DFT results

A Pd-for-Cu substitution in 2H-copper indium oxide (space group P6$_{3}$/mmc, hexagonal) (sublattice concentration 1/8) was studied in PBEsol (remark: doubtful), where its total magnetization of the cell equals 0.979 μB and its highest spin magnetic moment among all atomic sites equals 0.435 μB.
A neutral N-site vacancy in Al3 In1 N4 (space group P$\bar{4}$3m, cubic) (supercell size: 32 atoms) was studied in PBE (remark: doubtful: the moment doesn't fit the electron count, so bands are partly filled on this k-mesh), where its total magnetization of the cell equals 0.599 μB and its highest spin magnetic moment among all atomic sites equals 0.030 μB.